Computed values

1. C15 NbCr2, ε_biax = +2.4% in the (001) plane: PBE DOS within ~0.2 eV of EF 1.070 states/eV per atom
2. In3AlNSb3 in Pmm2, +0.5% biaxial strain in the (001) plane: PBE+D3(BJ) DOS within ~0.2 eV of EF 0.191 states/eV per atom, strain energy per atom 0.159 meV per atom, direction-averaged in-plane stress σip (positive for tension) 0.312 GPa